DFT results

| Formula | System | Functional | Lateral strain ε_lat (in-plane) [%] |
|---|---|---|---|
| CoCrS₂Br₂ | atomically thin sheet, uniaxial strain of -1% parallel to the shortest primitive vector | GGA-PBEsol | 0.084 |